Compound & Space group & Case & Theory & Remark & Result & experimental value \\
\hline
Ni$_{3}$LuDyP$_{3}$O & No. 129 & - & r²SCAN, with independent particles & - & Im(ñ) of the film at 193 nm 1.35; film refractive index at 193 nm 2.26 & - \\
PdBiPr$_{4}$Te$_{3}$ & No. 160 & - & r²SCAN+rVV10 & - & E$_{form}$ -1.42 eV/atom & - \\
NbSe$_{4}$ & No. 124 & - & r²SCAN & - & net magnetic moment μ 0.00 μB/atom & - \\
Be$_{5}$CdSe$_{6}$ & No. 157 & carriers: holes & full matrix elements in PBEsol, on HSE06's bands & - & μ$_{h}$ from full matrix elements 150 cm2/V·s & - \\
wurtzite BeO & No. 186 & - & r²SCAN+rVV10 & - & crystal density 3.04 g/cm³; ΔE vs. competing phases -2988 meV/atom; E$_{coh}$ per atom 6.39 eV/atom & density 3.01 g/cm³ (wurtzite, X-ray density), cohesive energy 1183.1 kJ/mol, or 6.131 eV per atom (298.15 K, enthalpy of atomisation at 298 K) \\
Bi$_{4}$CoMn$_{7}$Sb$_{4}$ & No. 2 & - & r²SCAN & - & volume 22.5 Å³/atom & - \\
Hf$_{2}$BO$_{8}$P & No. 119 & - & r²SCAN & - & bulk modulus B$_{0}$ 235 GPa & - \\
ZnCo$_{7}$B$_{4}$ & No. 25 & - & r²SCAN & - & crystal density 8.00 g/cm³; ΔE vs. competing phases 87 meV/atom; E$_{coh}$ per atom 5.06 eV/atom; total DOS at the Fermi energy 0.46 per eV per atom & - \\
Ti6Sn7O26 & P21/c & (001) surface & r²SCAN & - & surface energy γ 1.46 J/m^2 & - \\
SrRbSb & No. 129 & - & r²SCAN & - & shear modulus G 7 GPa; Young's modulus E 19 GPa & - \\
EuFe4P12 & Im-3 & - & r²SCAN & - & crystal density 5.25 g/cm³; ΔE vs. competing phases -12 meV/atom; E$_{coh}$ per atom 4.14 eV/atom; total DOS at the Fermi energy 0.22 per eV per atom & - \\
LiSc2O3 & P-3m1 & - & r²SCAN & - & E$_{form}$ -3.17 eV/atom & - \\
TiZrPbCaO$_{6}$ & No. 4 & - & r²SCANh & - & volume 12.8 Å³/atom & - \\
ordered Mg$_{0.25}$Zn$_{0.75}$O & No. 115 & temperature: 300, grain: 20 & Boltzmann equation in PET-MAD, on a structure that the potential relaxed and DFT didn't & - & ratio of coherences' conductivity κ$_{C}$ to total lattice thermal conductivity at 300 K (Boltzmann equation, machine-learned force field) 0.57 %; four-phonon scattering rate normalized to the total rate for heat-carrying phonons at 300 K (BTE with MLP force constants) 8.8 %; mean free path above which phonons carry half of the heat at 300 K (Boltzmann transport, machine-learned potential) 109.1 nm; κ$_{ph}$(300 K) along a from Boltzmann transport with a machine-learned force field 37.45 W/mK; κ$_{ph}$,b (300 K, MLIP + BTE) 37.45 W/mK; κ$_{L}$,c(300 K) from MLIP + phonon BTE 30.73 W/mK & - \\
BiLiSe$_{2}$ & No. 166 & - & r²SCAN+rVV10 & - & volume 23.9 Å³/atom & - \\
Ag$_{3}$Ge$_{5}$P$_{6}$ & No. 217 & (211) facet & r²SCAN & may be polar & surface energy γ 0.89 J/m^2 & - \\